At the optB88-vdW level, GeSb4STe6 [P-3m1] (remark: doubtful: the gap is so narrow that the bands may be inverted) shows a harmonic mean of the directional hole effective masses of 0.101 mₑ.